DFT results

| compound | case | functional | remark | result |
|---|---|---|---|---|
| fluorinated bixbyite In2O3(111) with a bridging fluorine density of 3.4 × 10¹⁴ cm⁻² | surface In atom (bonded to 5 O, and to Cl of the adsorbate; 1.3 Å below the adsorbate-free surface's top heavy atom) beside reacted SiMe3Cl (split into C3H9FSi (with F from the slab, with no bond to the surface) and Cl (on In)), coverage 0.56 per nm² | r²SCAN on r²SCAN+rVV10 geometries | other products may be lower | Bader effective charge of indium in the ground state 1.91 e; net Bader charge of the core-ionized indium atom, core-hole charge included 2.32 e |
| Cl on O's site in amorphous In-Ga oxide (In:Ga = 1:5) | at an O site originally bonded to Ga at 1.87 Å, Ga at 1.91 Å, Ga at 1.92 Å | HISS | a learned potential made the glass; not checked against measurements; one site in one model; one of its charges may have a lower form; includes a lasting rearrangement of the glass | E_c − ε(1+/1-) -0.72 eV |